1. P21/c ZrO$_2$ with 12.5% La on the cation sublattice, 3.12% compensating vacancies on the O sublattice and sequential dopant filling of adjacent (010) cation planes (indexed in the polar cell), supercell of Zr$_{28}$La$_4$O$_{62}$, σ$_{ij}$ = 0 for all components: LDA ε$_r$^S (static, mean) 21.0, smallest principal component of the clamped static dielectric tensor 18.5, second-largest principal static permittivity at constant strain 21.6, maximum principal value of the clamped static dielectric tensor (constant strain) 23.0
2. gas-phase oxidative addition IrCp(CO) + SiH4 → IrH(SiH3)Cp(CO): ωB97X-D3(BJ) Hirshfeld stockholder charge of the first reactant's iridium atom 0.03 e, bond distance d(Si–H) (reactant 2, reacting bond) 1.48 angstrom, Mayer's bond order for the reacting silicon-hydrogen bond in the second-listed reactant 0.96, q(Si) (Hirshfeld, second reactant) 0.29 e
3. Pca2_1 HfO$_2$ (001) slab in vacuum (6 cation layers), polar axis ∥ c, per 1×2 cell of 52 Å²: 2 OH⁻ on the positive face, 2 H⁺ on the negative face, 2 Al-for-Hf substitutions, 1 O vacancy, with Al in the surface cation layer at the positive end of the polarization: LDA on r2SCAN+rVV10 geometries (remark: not checked against measurements; includes a lasting rearrangement of the host; sensitive to the arrangement of H) Δ[E$_{vac}$(+P face) − E$_{vac}$(−P face)] on doping -0.97 eV
4. the aqueous reaction H10N6Si4 (SMILES N1[SiH]2N[SiH]3N[SiH]1N[SiH](N2)N3) + H3PO4 → H13N6O4PSi4 (SMILES N[SiH]1N[SiH]2N[SiH](N1)N[SiH](OP(=O)(O)O)N2), undissociated molecules at 1 mol/L in pure water, no explicit solvent: PBE0-D3(BJ)/SMD//B3LYP-D4 (remark: checked against only a few measurements) ΔG of reaction (25 °C) -140.5 kJ/mol
5. beta-gallium(III) oxide in C2/m, substitutional yttrium on the gallium site (Y$_{\mathrm{Ga}}$), lowest formation energy configuration for each q: DD-r2SCAN (remark: not checked against measurements) defect relaxation volume for q = 0 12.9 Å³, rate of change of formation energy with (001) in-plane biaxial tensile strain at charge 0 -250 meV/%, ∂E$_{form}$/∂ε for [100] uniaxial loading with free lateral relaxation, tensile strain positive, charge 0 -51 meV/%
6. solid C5H10Ge (SMILES C#[C][Ge]([CH3])([CH3])[CH3]), molecular crystal, space group P21, 6 formula units per primitive cell, hypothetical packing copied from the Si analogue: rev-vdW-DF2 mean bond length ⟨d(Ge–C)⟩ 1.952 angstrom, min. intermol. C-H dist. 2.64 angstrom, nearest H–H distance between neighbouring molecules 2.28 angstrom, nearest C–C distance between neighbouring molecules 3.58 angstrom
7. fluorite-type cobalt disilicide: PBEsol + Boltzmann transport (remark: the same calculation in r2SCAN missed its lab check) ρ$_{ph}$(295 K) 8.92 μΩ cm, ρ$_{ph}$(373 K) 11.9 μΩ cm, ρ$_{ph}$(673 K) 22.8 μΩ cm
8. amorphous SiO2 with 4.1 OH per nm², etch step (*O)3Si(OH) + H2O(g) + NH3(g) → (*O)2Si(OH)2 + *OH + NH3(g) (H2O breaking the Si-O back bond, with NH3 as the proton's relay), at the Si that starts bonded to O at 1.59, O at 1.62, O at 1.64 and O at 1.65 Å, whose 1.62 Å bond breaks, 1.45 nm² cell: HSE06-D3(BJ)//r2SCAN+rVV10 with a CCSD(T) cluster correction (remark: r2SCAN+rVV10 missed its lab check on barriers; a better way to the gas may need less; one patch of a glass that a learned potential made; one site of one small amorphous model; the saddle covers only part of the step; the surface is metastable, as it has a lower form) overall E$_a$ (max. rise from any state to a later one, incl. desorption) 1.74 eV
9. amorphous Al2O3 with 7.2 OH per nm², reaction [C4H12NSi]* + Mo(PhEt)2 → [C4H12NSi]Mo(PhEt)* + PhEt (Mo(PhEt)2 = bis(ethylbenzene)molybdenum) at a full inhibitor layer of bis(dimethylamino)dimethylsilane (bound by SiMe2(NMe2)2 + H* → SiC4H12N* + C2H7N; 1.8 per nm²), 1.11 nm² cell, gas at 10 Pa: transition-state theory on HSE06-D3(BJ)//r2SCAN+rVV10 (remark: not checked against measurements; crowded by its periodic images; from a constrained structure, not a true saddle; one patch of a glass that a learned potential made; the slab has a lower form; with estimated vibrations) log10 of the site-normalized net reaction rate in s⁻¹ at 150 °C, with competing channels neglected -21.5, log10 of the site-normalized net reaction rate in s⁻¹ at 250 °C, with competing channels neglected -17.2, log10 of the site-normalized net reaction rate in s⁻¹ at 350 °C, with competing channels neglected -14.5
10. AlN (aluminum nitride), substitutional lithium on the aluminum site (Li$_{\mathrm{Al}}$), lowest formation energy configuration for each q: DD-r2SCAN (remark: not checked against measurements) lowest principal value of the elastic dipole tensor for q = -1, E$_F$ = E$_{VBM}$ (positive = expansive) -4.3 eV, intermediate principal value of the force dipole tensor (elastic dipole, positive for dilation of the crystal) in the -1 charge state, E$_F$ at the valence band top 10.8 eV, largest principal value of the elastic dipole tensor in charge state -1 with the Fermi level at the VBM (positive for lattice expansion) 10.8 eV
11. Σ87 (11 -7 2)[11-2] symmetric tilt grain boundary in bcc Mo: PBEsol (remark: the same calculation in r2SCAN missed its lab check) grain boundary energy per unit area 2.174 J/m^2
12. gas-phase dissociative attachment (e + RuH(PF$_3$)$_2$ → PF$_3$ + RuH(PF$_3$)⁻): B2GP-PLYP-D3(BJ)//ωB97X-D3(BJ) (remark: not checked against measurements) thermochemical threshold at 0 K 0.47 eV
13. CO⁺ + Ir(CO) + 2e⁻ fragmentation channel of gas-phase Ir(CO)$_2$ under electron impact: ωB97M-V//ωB97X-D3(BJ) (remark: not checked against measurements) thermochemical threshold at 0 K 16.18 eV
14. reaction Ti(N(CH3)2)4* → Ti(N(CH3)2)3* + N(CH3)2* on Si-terminated C49-TiSi2(021) (axes a < c < b): RPBE//rev-vdW-DF2 TS energy vs. gas-phase reactant 1.02 eV
15. ZrO$_2$(-111) (monoclinic, hydroxylated, bridging OH at 4.5 nm⁻²), C atom (in C2H5S; bonded to 3 H and C) of the adsorbed product of the step OH* + EtSH → SEt* + H2O, at a coverage of 0.75/nm²: HSE06 ΔSCF on r2SCAN+rVV10 geometries (remark: its lab check passed, but had no case like this; the product may have lower forms) carbon 1s ionisation energy referred to the adsorbate-free surface's vacuum level after calibration against a single measured line 289.24 eV
16. gaseous ScI, name: scandium monoiodide: binary-encounter-Bethe (BEB) theory on Hartree-Fock orbitals with an ωB97M-V threshold (remark: not checked against measurements; Hartree-Fock's electronic state may differ from DFT's; a ground state's spin is unsure) total electron-impact ionization cross section at 8 eV 0.635 Å², total electron-impact ionization cross section at 10 eV 1.48 Å², total electron-impact ionization cross section at 12 eV 3.20 Å², total electron-impact ionization cross section at 15 eV 5.46 Å², total electron-impact ionization cross section at 20 eV 7.89 Å², total electron-impact ionization cross section at 30 eV 10.1 Å²
17. Hf$_{0.5}$Zr$_{0.5}$O$_2$ with the monoclinic P21/c crystal structure, Hf$_{16}$Zr$_{16}$O$_{64}$ SQS supercell, one configuration, matched to the polar phase's (111) plane at -1% biaxial strain, own lowest-energy orientation: LDA (remark: not checked against measurements; the monoclinic phase is strongly distorted) energy relative to the polar orthorhombic Pca2_1 film 41.0 meV per formula unit
18. (10-14) symmetric tilt boundary about the [1-210] axis in hexagonal close-packed Re: RPBE (remark: not checked against measurements) work of separation, W$_{sep}$ 4.74 J/m^2
19. SnPd$_2$Li in Fm-3m: TASK (remark: not checked against measurements; the lattice has imaginary phonons at 295 K in one or more functionals) Fermi surface area (both spin channels included) 37.0 Å⁻², average Fermi velocity 10.6 ×10⁵ m/s, density of states at the Fermi level 0.342 states/(eV atom)
20. Pca2₁ ZrO$_2$ with 6.25% Al on cation sites, compensated by vacancies on 1.56% of O sites, (111) growth plane, -1% biaxial strain, disorder represented by a single quasi-random Zr$_{30}$Al$_2$O$_{63}$ supercell: HSE06 on r2SCAN+rVV10 geometries (remark: not checked against measurements; the polar phase is strongly distorted) calculated E$_{gap}$ (counting any defect levels) 5.20 eV
21. pristine NiAl (110) facet, C atom (bonded to 2 H, and to 2 Ni and Al of the surface) of intact adsorbed CH2, at a coverage of 1.08/nm²: RPBE ΔSCF on r2SCAN+rVV10 geometries (remark: its lab check passed, but had no case like this) C 1s BE (vs. E$_F$, one-point calibration to experiment) 283.11 eV
22. breaking of the Ge-H bond by aqueous HF$_2$⁻ in germanium modeled as the cluster Ge(GeH$_3$)(OH)$_2$-H, 1 M etchant, 3 more waters treated explicitly, associative channel: r2SCAN-D4/SMD//B3LYP-D4 (remark: this method missed its lab check) ΔG of the reactant complex vs. separated reactants (25 °C) 13.6 kJ/mol, G(TS1) − G(separated reactants) for Ge–F formation at 25 °C 43.7 kJ/mol, ΔG of the adduct intermediate with respect to the separate reactants at 25 °C 37.7 kJ/mol, ΔG‡ of TS2 (Ge–H scission with H transfer, 25 °C) measured from the separated reactants 91.7 kJ/mol, G(product complex) − G(separated reactants) at 25 °C -15.4 kJ/mol
23. the gas-phase dissociative ionization e⁻ + TaOBr → TaO + Br⁺ + 2 e⁻: CCSD(T)//ωB97X-D3(BJ) (remark: not checked against measurements; a ground state's spin is unsure) thermochemical threshold at 0 K 15.19 eV
24. Ir(211) with adsorbed cyclo-CH$_2$CH$_2$CH$_2$CH$_2$CH: rev-vdW-DF2 (remark: this method missed its lab check) formation energy relative to CH$_4$(g) and H$_2$(g) 2.74 eV
25. amorphous In-Ga-Zn oxide (In:Ga:Zn = 1:3:2), Ga atom (bonded to 5 O at 1.87 to 2.00 Å) (the higher in coupling of 2 such), defect-free, quenched sample 7: HSE06 on r2SCAN geometries (remark: such values missed their lab check; a learned potential made the glass) C_Q (e²qQ/h) of ⁷¹Ga -7.5 MHz
26. NH$_4$⁺-assisted cleavage by F⁻ of the Si–O bond in a Si(OSiH$_3$)$_2$F-OSiH$_3$ cluster representing SiO$_2$ in water, associative route in 1 M pre-associated etchant with 3 extra explicit solvent waters: ωB97M-V/C-PCM//B3LYP-D4 (remark: this method missed its lab check) Gibbs free energy of activation ΔG‡ at 25 °C for the greatest climb from the reactants or any previously reached minimum 77.3 kJ/mol, decadic logarithm of the Eyring–Polanyi rate per bond in s⁻¹ at 25 °C with the pre-formed etchant complex at 1 mol dm⁻³ -0.7
27. rhombohedral aluminium fluoride, tungsten at an interstitial site (W$_{\mathrm{i}}$): r2SCAN with HSE06 band edges (remark: a lower state may be missing; spin-orbit coupling matters here, and is left out; less sure for a partly filled d or f shell; an unsure finite-size correction; the host's gap may be too narrow) E(+3/+4) - E$_{VBM}$ 1.82 eV, E$_{CBM}$ - E(+3/+4) 8.69 eV, E(+2/+3) - E$_{VBM}$ 3.97 eV, E$_{CBM}$ - E(+2/+3) 6.54 eV, E(+1/+2) - E$_{VBM}$ 6.71 eV, E$_{CBM}$ - E(+1/+2) 3.81 eV
28. zinc-blende boron nitride: PBEsol d(N–B) for the 4 closest B atoms 1.56 angstrom, N–B bond-stretching stiffness for each of the 4 B atoms closest to N 10.0 eV/Å²
29. amorphous TiO$_2$ surface with an OH density of 4.1 nm⁻², reaction O-[C4H12NSi]* + HfCl4 → O-HfCl3* + [C4H12NSi]Cl* at a full inhibitor layer of bis(dimethylamino)dimethylsilane (bound by SiMe2(NMe2)2 + H* → SiC4H12N* + C2H7N; 2.0 per nm²), less one molecule per cell,, simulation cell cross-section 1.46 nm²: optB88-vdW//r2SCAN+rVV10 (remark: not checked against measurements; one patch of a glass that a learned potential made) ΔE$_{rxn}$ (separated reactants → adsorbed products) -0.85 eV
30. step in which adsorbed CH$_2$CC and adsorbed O react to give adsorbed CHCC and adsorbed OH on W(110): r2SCAN+rVV10//rev-vdW-DF2 (remark: the same calculation in rev-vdW-DF2 missed its lab check) E$_{act}$ vs. separately adsorbed reactants 1.80 eV
31. product complex for HN(CH$_3$)$_2$ + Si(O)(OSiH$_3$)$_3$ → CH$_3$NHCH$_2$ + Si(OH)(OSiH$_3$)$_3$ in the gas phase, doublet; second reactant: a molecular model of a non-bridging oxygen, which is an Si-O radical; surface modeled: silica: ωB97X-D3(BJ) d(C–H) for the bond broken by the reaction 2.02 angstrom, C-H Mayer bond order (bond broken by the reaction) 0.20, O–H separation for the bond created by the reaction 0.98 angstrom, O–H Mayer BO (bond made in the reaction) 0.85
32. O interstitial in amorphous In-Ga-Zn-O (In:Ga:Zn = 3:1:1), net charge -1, bond distances: O-Ga 1.90 Å, O-In 2.15/2.24 Å: r2SCAN (remark: a learned potential made the glass) Bader partial charge on that oxygen -1.07 e